r2SCAN+rVV10 gives the reaction SiH2Cl* → SiHCl* + H* (decomposition of an adsorbed fragment; the group's H moves to a surface Si atom that is two bonds from its site) at the two atoms of one dimer (Si-SiH2Cl and Si-Cl) on otherwise clean 2×1-reconstructed Si(001) under an in-plane strain of +1.5% (slab model with a 2.44 nm² lateral cell) (remark: a bare dimer is flat rather than buckled in some state; a ligand bridges two atoms, which the equation doesn't show; a state may be no true minimum; its electronic state is in doubt; on this stretched face a flat dimer may be lower; the reference surface relaxed to a lower form) a H-Si bond length of the newly formed bond in the product of 1.49 angstrom.